Ti2CN (No. 166) / GGA-PBE / density 5.108 g/cm^3 / nearest-neighbor distance averaged over all atoms 2.144 Å / lattice parameter along the a axis 3.033 Å / unit cell dimension c 14.91 Å / mean bond length between the Ti site and its 6 nearest neighbours 2.147 Å
SrNi2As2 (P4/nmm) / GGA-PBE / density 6.665 g/cm^3 / nearest-neighbor distance averaged over all atoms 2.599 Å / lattice parameter along the a axis 4.265 Å / unit cell dimension c 9.722 Å / avg. 1NN shell distance (Ni site) 2.447 Å
Ga5InAs6 (P3m1) / r2SCAN meta-GGA / density 5.333 g/cm^3 / nearest-neighbor distance averaged over all atoms 2.463 Å / lattice parameter along the a axis 4.059 Å / unit cell dimension c 19.92 Å / mean bond length between the In site and its 4 nearest neighbours 2.580 Å
MoZr2N3 (No. 164) / GGA-PBE / density 7.750 g/cm^3 / nearest-neighbor distance averaged over all atoms 2.241 Å / lattice parameter along the a axis 3.220 Å / unit cell dimension c 7.644 Å / mean bond length between the Mo site and its 6 nearest neighbours 2.217 Å